{"compound": "the reaction CH3OH* → CH3* + OH* on Ir(111) precovered with 3.9 CO per nm²", "system": "1.03 nm² cell", "method": "rev-vdW-DF2", "remark": "this method missed its lab check on clean surfaces' barriers", "E_a from the adsorbed reactant [eV]": 1.98, "E_a of the reverse step, with the products adsorbed apart as the reference [eV]": 1.87, "transition-state level on the energy profile, with the gas-phase reactant as zero [eV]": 1.39, "change in transition-state energy from the clean surface, with both energies relative to the gas [eV]": -0.05}